First-principles data

compound  space group  method  remark  result  experimental value
Ni2In  Cmcm  PBEsol  -  reflectivity at 589 nm 54.12 %; n at 589 nm 1.887; optical extinction coefficient at a wavelength of 589 nm 2.849; n at 193 nm 1.284; optical extinction coefficient at a wavelength of 193 nm 2.267  -
Cu2P2O7  P21/c  r2SCAN  -  D_calc 4.210 g/cm^3; mean nearest-neighbour (NN) spacing 1.596 Å; lattice parameter a 4.557 Å; unit-cell edge length b 9.941 Å; length of lattice vector c 5.380 Å; angle between the a and c axes of the conventional cell 103.0 degrees  Cu2P2O7 (C2/c): density = 4.15 g/cm³
MnGeO4  C2/m  r2SCAN  doubtful: it includes the strain energy of another functional's geometry  formation energy from the elements -1.78 eV atom⁻¹  -
IrF2I2  Cmmm  r2SCAN+rVV10  -  D_calc 8.027 g/cm^3; mean nearest-neighbour (NN) spacing 2.243 Å; lattice parameter a 6.999 Å; unit-cell edge length b 7.388 Å; length of lattice vector c 3.873 Å; average distance from the Ir site to its 2 nearest neighbors 1.986 Å  -